Computed values

## SnRuAs$_{2}$ (space group #160), at 1 GPa
PBEsol results
near-Fermi-level density of states (DOS, window half-width ≈ 0.2 eV): 0.586 states/eV per atom
average v$_{F}$: 4.799 10⁵ m/s

## LiLaCu$_{4}$Ge$_{4}$ (space group #99)
PBEsol results
near-Fermi-level density of states (DOS, window half-width ≈ 0.2 eV): 0.431 states/eV per atom

## TaNb$_{3}$C$_{2}$N$_{2}$ (space group #25), +0.5% biaxial strain in the (001) plane
LAK results
near-Fermi-level density of states (DOS, window half-width ≈ 0.2 eV): 0.542 states/eV per atom

## PdCu$_{2}$AuSn$_{2}$ (space group #107)
LDA results
near-Fermi-level density of states (DOS, window half-width ≈ 0.2 eV): 0.285 states/eV per atom

## Ni$_{3}$AgBi (space group #187)
PBE results
near-Fermi-level density of states (DOS, window half-width ≈ 0.2 eV): 0.774 states/eV per atom

## NaIn (space group #59)
MS2 results
near-Fermi-level density of states (DOS, window half-width ≈ 0.2 eV): 0.360 states/eV per atom

## HfCrN$_{2}$ (space group #164)
PBEsol results
near-Fermi-level density of states (DOS, window half-width ≈ 0.2 eV): 0.327 states/eV per atom
average v$_{F}$: 3.820 10⁵ m/s
spin polarisation near the Fermi level: 31.75 %
largest local magnetic moment (spin contribution): 2.262 Bohr magnetons

## LuS (space group F-43m)
revPBE results
near-Fermi-level density of states (DOS, window half-width ≈ 0.2 eV): 0.462 states/eV per atom
average v$_{F}$: 6.205 10⁵ m/s

## BaAu$_{4}$Bi$_{2}$ (space group #166)
PBE results
near-Fermi-level density of states (DOS, window half-width ≈ 0.2 eV): 0.338 states/eV per atom

## ZrNiSi$_{2}$ (space group #26), +0.5% biaxial strain in the (100) plane
PBEsol results
near-Fermi-level density of states (DOS, window half-width ≈ 0.2 eV): 0.571 states/eV per atom
E$_{strain}$: 0.703 meV/atom
half-trace of the in-plane stress tensor (compression negative): 1.521 GPa

## AgMoO$_{3}$ (space group #221)
PBE results
remark: doubtful
near-Fermi-level density of states (DOS, window half-width ≈ 0.2 eV): 0.237 states/eV per atom

## δ-tungsten mononitride (space group #187), -0.8% biaxial strain in the (0001) plane
PBE+SOC results
near-Fermi-level density of states (DOS, window half-width ≈ 0.2 eV): 0.519 states/eV per atom
average v$_{F}$: 6.728 10⁵ m/s

## Pt$_{2}$Ni$_{2}$GeSi$_{3}$ (space group #6), +0.8% biaxial strain in the (001) plane
PBEsol results
near-Fermi-level density of states (DOS, window half-width ≈ 0.2 eV): 0.235 states/eV per atom
E$_{strain}$: 1.473 meV/atom
half-trace of the in-plane stress tensor (compression negative): 2.161 GPa

## NiCoB$_{2}$ (space group #119)
PBE results
near-Fermi-level density of states (DOS, window half-width ≈ 0.2 eV): 0.324 states/eV per atom

## Ni$_{3}$Al$_{4}$ (space group #12), +1% uniaxial strain along [010]
PBEsol results
near-Fermi-level density of states (DOS, window half-width ≈ 0.2 eV): 0.502 states/eV per atom
E$_{strain}$: 0.409 meV/atom
uniaxial stress (+ tensile, − compressive): 0.969 GPa

## Re$_{2}$S$_{3}$Se (space group #156)
PW91 results
near-Fermi-level density of states (DOS, window half-width ≈ 0.2 eV): 0.768 states/eV per atom

## SrRuO3 (space group Imma), -0.75% biaxial strain in the (001) plane
PBE results
near-Fermi-level density of states (DOS, window half-width ≈ 0.2 eV): 0.390 states/eV per atom
spin polarisation near the Fermi level: -50.29 %
largest local magnetic moment (spin contribution): 1.061 Bohr magnetons
E$_{strain}$: 1.163 meV/atom
half-trace of the in-plane stress tensor (compression negative): -2.045 GPa
expt.: unstrained SrRuO3 (perovskite, Pnma): ordered moment 1.4 μB (for Ru, neutron diffraction)

## BiRuO3 (space group R3c), +3% biaxial strain in the (0001) plane, other dimensions held
PBEsol results
near-Fermi-level density of states (DOS, window half-width ≈ 0.2 eV): 0.694 states/eV per atom
E$_{strain}$: 30.26 meV/atom
half-trace of the in-plane stress tensor (compression negative): 13.15 GPa

## Ag$_{2}$InTaO$_{5}$ (space group #99), at 10 GPa
revPBE results
near-Fermi-level density of states (DOS, window half-width ≈ 0.2 eV): 0.043 states/eV per atom

## WTiS2Se2 (space group P3m1)
LDA results
remark: doubtful
near-Fermi-level density of states (DOS, window half-width ≈ 0.2 eV): 0.219 states/eV per atom

## CdV$_{2}$SnO$_{6}$ (space group #146)
PBEsol results
near-Fermi-level density of states (DOS, window half-width ≈ 0.2 eV): 0.622 states/eV per atom
spin polarisation near the Fermi level: 99.58 %
largest local magnetic moment (spin contribution): 0.913 Bohr magnetons

## GdCo$_{3}$B$_{2}$ (space group #191), +1.5% uniaxial strain along [0001]
LDA (VWN) results
near-Fermi-level density of states (DOS, window half-width ≈ 0.2 eV): 0.580 states/eV per atom
spin polarisation near the Fermi level: -0.35 %
largest local magnetic moment (spin contribution): 6.905 Bohr magnetons

## fcc palladium
WC results
near-Fermi-level density of states (DOS, window half-width ≈ 0.2 eV): 2.236 states/eV per atom
average v$_{F}$: 2.781 10⁵ m/s

## Na$_{4}$HgTl$_{3}$ (space group #115)
PBE+D3(BJ) results
remark: doubtful
near-Fermi-level density of states (DOS, window half-width ≈ 0.2 eV): 0.268 states/eV per atom